Simulation summary

Task: estimate the DFT-HSE06 result for GdBiO4 (P21/c).
Answer: calculated E<sub>g</sub>^dir 2.25 eV and calculated band gap with SOC 2.21 eV

Q: What does DFT-HSE06 give for C<sub>10</sub>H<sub>18</sub>BrNO<sub>4</sub>S (P2<sub>1</sub>, No. 4)?
A: The calculated E<sub>g</sub>^dir is 5.05 eV and the calculated band gap with SOC is 4.96 eV.